an isolated Mg adatom at a close-packed step edge of Ta(110) was studied in RPBE (remark: the same calculation in r2SCAN+rVV10 missed its lab check on metal adatoms), where its adsorption energy at the step foot, relative to the free atom (negative = bound) equals -2.032 eV. an adsorbed Mg monomer at a type-B step (triangular microfacet) on Pt(111) was studied in r2SCAN+rVV10 (remark: this method missed its lab check on metal adatoms; the slab's magnetism may be an artefact), where its adsorption energy at the step foot, relative to the free atom (negative = bound) equals -4.093 eV. Within r2SCAN+rVV10, an adsorbed Fe monomer at a type-B step (triangular microfacet) on Rh(111) (remark: this method missed its lab check on metal adatoms; the slab's magnetism may be an artefact) is found to have an adsorption energy at the step foot, relative to the free atom (negative = bound) of -5.075 eV. an adsorbed Pt monomer at a type-B step (triangular microfacet) on Mg(0001) was studied in PBEsol (remark: the same calculation in r2SCAN+rVV10 missed its lab check on metal adatoms; the adatom is metastable, as it's lower once it enters or rearranges the surface), where its adsorption energy at the step foot, relative to the free atom (negative = bound) equals -7.170 eV. Within r2SCAN+rVV10, a single Mo adatom at a close-packed step of Al(100) (remark: this method missed its lab check on metal adatoms; a lower site may have been missed; the adatom is metastable, as it's lower once it enters or rearranges the surface; functionals disagree on its spin) is found to have an adsorption energy at the step foot, relative to the free atom (negative = bound) of -3.886 eV. Within PBEsol, an adsorbed Fe monomer at a type-B step (triangular microfacet) on Zn(0001) (remark: the same calculation in r2SCAN+rVV10 missed its lab check on metal adatoms; the adatom is metastable, as it's lower once it enters or rearranges the surface) is found to have an adsorption energy at the step foot, relative to the free atom (negative = bound) of -3.909 eV. an adsorbed Sb monomer at a type-B step (triangular microfacet) on Ti(0001) was studied in RPBE (remark: not checked against measurements), where its adsorption energy at the step foot, relative to the free atom (negative = bound) equals -4.529 eV.